{"compound": "PaPb3Se6Tl2", "space_group": "C2/m", "method": "r²SCAN+rVV10", "Pa 6d orbital occupancy per atom": 2.4, "Pa 5f orbital occupancy per atom": 1.8, "centre of gravity of the occupied Pa 5f states with respect to the top of the valence band [eV]": -0.91, "Se 4p orbital occupancy per atom": 4.5, "centre of gravity of the occupied Se 4p states with respect to the top of the valence band [eV]": -3.03}
{"compound": "Ti5Sn3P", "space_group": "P63/mcm", "method": "DFT-r2SCAN", "Drude plasma frequency [eV]": 2.40, "root mean square (RMS) electron velocity on the Fermi surface [×10⁵ m/s]": 2.61, "ρ_0 × λ [×10⁻¹⁶ Ω m²]": 23.2, "ω_p,min [eV]": 2.07, "highest plasma frequency ω_p in any direction [eV]": 2.95, "product of resistivity and electron mean free path along the most favourable axis [×10⁻¹⁶ Ω m²]": 16.0}